{"compound": "tetragonal NbRh2Al3", "space_group": "P4/mmm, no. 123", "system": "(001) biaxial strain, ε = +1%", "method": "r2SCAN", "lowest optical phonon at the zone centre (negative if imaginary) [cm⁻¹]": 114.6}
{"compound": "hexagonal La2Al3Ge", "space_group": "P-6m2, no. 187", "system": "with the lattice vectors of Sr2Al3Ge", "method": "HSE06", "theoretical band gap [eV]": 0.0}
{"compound": "orthorhombic Li2PtS2", "space_group": "Cmc21, no. 36", "method": "r2SCAN+SOC", "hole mass (harmonic mean over directions) [m_e]": 1.053}
{"compound": "Ga3Al2P2Sb3", "space_group": "R3m", "system": "+0.5% biaxial strain in the (0001) plane", "method": "r2SCAN", "remark": "without LO-TO splitting", "highest zone-center phonon [cm-1]": 383}